Computed values

AlTaO4 [I41md] / r²SCAN / density: 7.30 g/cm³ / formation energy with respect to competing phases: 42 meV/atom / atomization energy per atom: 6.99 eV atom⁻¹ [observed: AlTaO4 (alumotantite, Pbcn): density 7.47 g/cm³]